[PET-OMat-S (machine-learned potential)] hexagonal LiMg2 (space group P63/mmc): volume = 22 Å³/atom
[GGA-PBE] VTe2 (vanadium(IV) telluride), nanosheet: ionization potential = 5.1 eV